Computed values

beryllium–phosphorus neutral-atom pair in isolation, lowest electronic state identified by scalar-relativistic r2SCAN -> E(HOMO) at a distance of 0.07 Å -2.31 eV, E(HOMO) at a distance of 0.1 Å -2.29 eV, E(HOMO) at a distance of 0.125 Å -2.31 eV, E(HOMO) at a distance of 0.15 Å -2.01 eV, E(HOMO) at a distance of 0.2 Å -3.28 eV, E(HOMO) at a distance of 0.25 Å -9.00 eV
strontium–tantalum neutral-atom pair in isolation, lowest electronic state identified by scalar-relativistic r2SCAN -> E(HOMO) at a distance of 0.35 Å -3.02 eV, E(HOMO) at a distance of 0.4 Å -4.00 eV, E(HOMO) at a distance of 0.45 Å -4.80 eV, E(HOMO) at a distance of 0.5 Å -5.04 eV, E(HOMO) at a distance of 0.6 Å -5.04 eV, E(HOMO) at a distance of 0.7 Å -4.83 eV
arsenic–platinum neutral-atom pair in isolation, lowest electronic state identified by scalar-relativistic r2SCAN -> E(HOMO) at a distance of 0.35 Å -3.57 eV, E(HOMO) at a distance of 0.4 Å -4.10 eV, E(HOMO) at a distance of 0.45 Å -4.55 eV, E(HOMO) at a distance of 0.5 Å -4.34 eV, E(HOMO) at a distance of 0.6 Å -4.29 eV, E(HOMO) at a distance of 0.7 Å -4.54 eV
hafnium–platinum neutral-atom pair in isolation, lowest electronic state identified by scalar-relativistic r2SCAN -> E(HOMO) at a distance of 1 Å -4.33 eV, E(HOMO) at a distance of 1.1 Å -4.18 eV, E(HOMO) at a distance of 1.2 Å -4.02 eV, E(HOMO) at a distance of 1.3 Å -4.00 eV, E(HOMO) at a distance of 1.4 Å -3.74 eV, E(HOMO) at a distance of 1.5 Å -3.79 eV